Computed values

At the optB86b-vdW level, a neutral gold vacancy (V_Au) in AuCu7 (Fm-3m) (supercell size: 32 atoms) shows an average DOS within approximately ±0.4 eV of the Fermi level of 0.307 states/eV per atom.

At the PBEsol+DMFT level, CoNi7 (P-6m2) shows a long-time d-shell moment in the paramagnet (maximum over sites) of 1.293 μ_B and a largest unscreened (instantaneous) d-shell local moment of 1.764 μ_B.

According to PET-OMat-S (machine-learned potential), Sr2FeRuO6 (Fm-3m) has a bulk modulus B0 of 144 GPa.

At the optB88-vdW level, Re substituting for Pt in Pt2Si3 (P63/mmc) (6.25% Re) shows an average DOS within approximately ±0.4 eV of the Fermi level of 0.296 states/eV per atom.

At the r2SCAN+SOC level, the (100) face of PtPd3 (I4/mmm) (3.9-Å-thick slab) shows an average DOS within approximately ±0.2 eV of the Fermi level of 1.740 states/eV per atom.

At the DFT (PBEsol) level, a (111)-oriented film of Hf2Co6B (≈9-Å-thick layer, indices in the ordered crystal's lattice basis) shows a workfunction of 4.92 eV.

At the hybrid DFT (HSE06) level, the neutral carbon self-interstitial (C_i) in Zr8C3N2 (C2/m) (26-atom supercell, referenced to the pure elements) (remark: doubtful: it includes the strain energy of another functional's geometry) shows a ΔEf of -2.18 eV.

According to PBEsol+DMFT, PtV2Te6 (C2/m) has a long-time d-shell moment in the paramagnet (maximum over sites) of 1.457 μ_B, a largest unscreened (instantaneous) d-shell local moment of 2.297 μ_B and a mass enhancement m*/m of 2.524.